{"compound": "scheelite-type zirconium(IV) silicate", "system": "Si_i", "method": "DD-RSH-CAM", "remark": "further charges may be stable", "ε(2+/4+) − Ev [eV]": 4.96, "Ec − ε(2+/4+) [eV]": 2.35, "ε(0/2+) − Ev [eV]": 5.64, "Ec − ε(0/2+) [eV]": 1.67}
{"compound": "tetragonal germanium(IV) oxide", "system": "F_O", "method": "HSE", "remark": "further charges may be stable", "ε(0/1+) − Ev [eV]": 3.74, "Ec − ε(0/1+) [eV]": 0.02}